| Crystal | Space group | Case | Functional | Result |
|---|---|---|---|---|
| SrRuAgP | P4/nmm | neutral Sr vacancy, 32-atom cell | DFT-r2SCAN | density of states N(E) averaged over approximately EF ± 0.4 eV 0.359 states/eV per atom |
| BaFeO₃ | Pm-3m | Fe-site Co (Co(Fe)), 12.5% Co | DFT-PBEsol | density of states N(E) averaged over approximately EF ± 0.4 eV 0.280 states/eV per atom; net spin magnetic moment per cell 28.1 μ_B; max. atomic spin moment ms 2.879 μ_B |